r²SCAN gives an O atom (bonded to 1 Ga and 3 Zn; 3.31 Å from the defect) at interstitial H (charge -1; as a hydroxyl; nearest metals Zn at 2.2 Å, Ga at 2.5 Å, Zn at 2.5 Å, Zn at 2.7 Å and Ga at 3.0 Å) in amorphous oxide of Ga and Zn in the atomic ratio 1:1 (remark: such values missed their lab check; a learned potential made the glass; metals trap two of the electrons) a quadrupole coupling C_Q of ¹⁷O of -2.85 MHz and a field-gradient asymmetry η of 0.56.
HSE predicts that a N–Ga defect pair (N_O–Ga_Zn) in zinc monoxide (charge +1, spin 1/2, about Cs symmetry, nucleus: Zn with 3 O at 1.93 to 1.94 Å and 1 N at 2.15 Å, 2.15 Å from the atom with the most spin) (remark: the isotropic part lacks core polarization) has an isotropic ⁶⁷Zn hyperfine coupling a of -26.0 MHz and an axial ⁶⁷Zn hyperfine coupling b (A∥ = a + 2b) of 8.90 MHz.
r2SCAN-D4//ωB97X-D3(BJ) gives gaseous As(NHMe)3 (name: tris(methylamino)arsine) (remark: not checked against measurements) a vertical ionization energy of 7.66 eV and an adiabatic ionization energy of 7.26 eV.
HISS predicts that a near-interface interstitial H atom in the HfO2-on-GaN(0001) stack (0.1 Å into the GaN from interface 2, the N face, (000-1), of GaN against HfO2, bonded to 1 N at charge +1, bonded to 2 Hf at charge -1, Fermi level at the VBM of GaN, against H2 molecules) (remark: one site in one model; the H stays a proton, with its electrons on the stack's own atoms; not checked against measurements) has a formation energy (charge 0) of 1.12 eV.
GGA-PBEsol predicts that AlAs (F-43m) (in uniaxial strain normal to (100), lateral lattice held) has a true tensile stress (at 1.2% tensile strain) of 1.29 GPa, a true tensile stress (at 3% tensile strain) of 3.17 GPa, a true tensile stress (at 6% tensile strain) of 6.15 GPa, a true tensile stress (at 9% tensile strain) of 8.94 GPa, a true tensile stress (at 12% tensile strain) of 11.5 GPa and a true tensile stress (at 15% tensile strain) of 13.9 GPa.
LAK on r2SCAN geometries predicts that an O atom (bonded to 1 In and 2 Ga; 3.02 Å from the defect) at an O vacancy with one H 2.9 Å away (charge -1; as H on metal; the missing O was bonded to 2 In, 1 Ga and 1 Zn; the metals nearest to the vacant site are In at 1.4 Å, Ga at 1.7 Å, In at 2.5 Å, Zn at 2.5 Å and In at 3.6 Å) in In-Ga-Zn oxide (amorphous, 3:1:1 metal atomic ratio) (remark: such values missed their lab check; a learned potential made the glass; metals trap two of the electrons, and in HSE06 such forms are almost never as stable as charge +1) has a quadrupole coupling C_Q of ¹⁷O of 4.64 MHz.
harmonic transition-state theory on optB88-vdW//rev-vdW-DF2 gives the SiH3CH3* → CH3* + SiH3* step on Si-terminated tetragonal-phase MoSi2(112) at an I pre-coverage of 5.6 nm⁻² (1.24 nm² cell) (remark: the same calculation in rev-vdW-DF2 missed its lab check on clean surfaces' barriers; the surface itself rearranges; the barrier may be far too high, as the path may not begin at the reactant's lowest pose; the layer rearranges into a higher form than its reference, and a lower one may exist; the search may have missed a lower arrangement of the layer) a log10 of the forward rate constant in s⁻¹ (200 °C) of -13.7, a log10 of the forward rate constant in s⁻¹ (300 °C) of -9.4, a log10 of the forward rate constant in s⁻¹ (400 °C) of -6.3 and a log10 of the backward rate constant in s⁻¹ (300 °C, per site at unit coverages) of -2.9.
RPBE on r2SCAN geometries predicts that Bi on N's site in TiAlN2 (I41/amd) (an ordered alloy) (remark: not checked against measurements) has a solution energy (against bulk Bi and N2) of 13.25 eV.
r²SCAN gives an additional beryllium atom in the amorphous Ti38B25N37 matrix (relaxed from the largest voids, mean over sites) (remark: this method missed its lab check; a learned potential made the glass; some hops end in hardly any well; single hops understate the barrier to diffusion) a barrier of the easiest single hop of 1.17 eV and a solution energy at the easiest hop's saddle (against bulk Be) of 0.90 eV.
HSE predicts that the complex formed by vanadium on the Si site and B on the C site in 4H-carborundum (4H polytype, charge -1, spin 1/2, on the quasi-cubic site of C and the quasi-cubic site of Si, about Cs symmetry, nucleus: Si with 4 C at 1.85 to 1.89 Å, 3.1 Å from the atom with the most spin, mean of 2 alike) (remark: a mean over unlike nuclei or directions; sensitive to the k-mesh; the isotropic part lacks core polarization) has a principal ²⁹Si hyperfine value (smallest in size) of -25.0 MHz, a principal ²⁹Si hyperfine value (middle in size) of -25.5 MHz and a principal ²⁹Si hyperfine value (largest in size) of -30.1 MHz.
r2SCAN+rVV10 gives wurtzite ZnO doped with Sc (12.5% of cation sites), charge-compensated by cation vacancies (6.25% of cation sites) (stress-free, one quasi-random Zn39Sc6O48 cell, single domain) (remark: not checked against measurements) a piezoelectric constant e33 of 1.68 C/m², a piezoelectric constant e31 of -0.46 C/m², a piezoelectric constant e15 of -0.36 C/m² and a piezoelectric constant e31,f of a clamped film of -1.56 C/m².
B3LYP-D4/C-PCM gives the second activated complex formed as HF splits the titanium–oxygen bond of TiF3-OTi(OH)3 (a cluster mimicking TiO2) in aqueous solution (3 further explicit waters, etchant at 1 mol/L, a path on which the metal first binds the new group; at this point: H transfer) a Ti-O distance (bond to the leaving group) of 2.039 Å and a magnitude of the imaginary frequency of 730 cm-1.
PBE0-D3(BJ) on r2SCAN+rVV10 geometries predicts that the reaction Al-O + H2 → Al-H + H-O of one molecule with one Al-O bond in amorphous LaAlO3 (at one 1.71 Å bond picked for a low product, with the attacked Al bonded to 4 O, and the leaving O to 1 Al and 2 La at angles of 128° and 130° to the bond) (remark: a learned potential made the glass; the molecule splits at another bond first; the attacked bond doesn't fully break) has a theoretical gap of the cell at Γ (in the product) of 5.99 eV.
optB86b-vdW on r2SCAN geometries predicts that solute Pt atoms in vanadium(III) nitride (P-6m2, no. 187) (rich limits set by the pure elements or spontaneous vacancies, ignoring other compounds) (remark: not checked against measurements) has an equilibrium activation energy of diffusion as an interstitial, from its most stable site (V-rich) of 8.73 eV and an equilibrium activation energy of diffusion as an interstitial, from its most stable site (N-rich) of 11.47 eV.
r2SCAN+rVV10 gives ZrO2 + 3.12 at.% Ga + 3.12 at.% V (cation basis), orthorhombic Pbca, antipolar (stress-free, one quasi-random Zr30GaVO64 cell) (remark: not checked against measurements) an energy relative to the polar Pca21 phase of 0.1 meV per formula unit.
r²SCAN gives substitutional Ti on the W sublattice at the (211) twin boundary in C11b WSi2 (substituting on the most open W site, one solute atom per 0.85 nm²) (remark: not checked against measurements) a segregation energy from a substitutional site in bulk WSi2 (negative if bound) of -0.43 eV.
HSE gives an N vacancy with added H near the interface of SiO2 on GaN(1-100) (0.5 Å into the GaN from interface 1) (remark: one site in one model; includes a wider rearrangement of the stack; not checked against measurements) a binding energy (positive if bound) relative to a free H atom (charge -2 before and after) of 2.69 eV.
DD-PBE0 predicts that H interstitial in amorphous In-Hf-Zn-O (In:Hf:Zn = 3:1:2) (mean over sites) (remark: a learned potential made the glass; not checked against measurements) has a lowest single-hop barrier (charge +1, the proton moves to another O) of 0.67 eV.
ωB97M-V/SMD//B3LYP-D4 predicts that the intermediate in the aqueous cleavage of the Zn-O bond of Zn(OH)(H2O)2-OGa(OH)2(H2O) (a cluster model of an oxide of In, Ga, Zn or Sn, such as IGZO or ITO) by HF with H3O⁺ (3 further explicit waters, etchant at 1 mol/L, its parts already together, a path on which the metal first binds the new group; at this point: with the bond whole and a new group other than water on the metal) has a Zn-O Wiberg bond order (bond to the leaving group) of 0.12.
r²SCAN predicts that F bound to the Mo vacancy in molybdenum mononitride (Pnma, no. 62) (F next to 2 Mo and 3 N, host N displaced off the lattice sites, including the vacancy's formation, F taken from F2 gas, removed Mo referred to the pure element) (remark: not checked against measurements; the defect's cell may have distorted, which slightly raises its energy) has a solution energy (without zero-point energy) of 0.42 eV and a solution energy (with zero-point energy) of 0.47 eV.
HISS predicts that a missing nitrogen atom with 2 added hydrogen atoms near the Si(001)/Si3N4 interface (3.7 Å into the amorphous Si3N4 from interface 1) (remark: one site in one model; the passivant doesn't stay bonded at the defect; the defect moves or rebonds away from this site; the same calculation in HSE06 missed its lab check) has a transition level above valence band of Si (+1/-1) of 0.97 eV.
r²SCAN gives an In atom (bonded to 6 O; 3.81 Å from the defect) at an O vacancy holding two H (charge 0; as two H on metals; the missing O was bonded to 4 In; nearest metals In at 1.9 Å, In at 2.1 Å, In at 2.4 Å, In at 2.6 Å and In at 3.4 Å) in amorphous In-Zn oxide (In:Zn = 2:1) (remark: such values missed their lab check, which had only other elements; a learned potential made the glass) a quadrupole coupling C_Q of ¹¹⁵In of 224 MHz and a field-gradient asymmetry η of 0.80.
ωB97M-V/SMD//B3LYP-D4 with no outer waters gives aqueous [TeF5(OH)]²⁻ (distorted octahedral, singlet) an intrinsic atomic orbital charge on Te of 2.25 e, a mean intrinsic atomic orbital charge per F ligand of -0.74 e, an intrinsic atomic orbital charge on the hydroxide ligand of -0.53 e and an intrinsic atomic orbital charge on the most positive H of 0.393 e.
ωB97M-V/SMD//B3LYP-D4 with no outer waters predicts that the aqueous equilibrium [TiO(H2O)5]²⁺ + C6H6O ⇌ [Ti(C6H5O)(OH)(H2O)4]²⁺ + H2O (ligand, in any protonation state: phenolate) (remark: not checked against measurements, and ωB97M-V/SMD's mean absolute error on binding constants is 9.3 log units) has a log10 of the equilibrium constant at 25 °C of -3.4 and a standard Gibbs energy of reaction at 25 °C of 19.2 kJ/mol.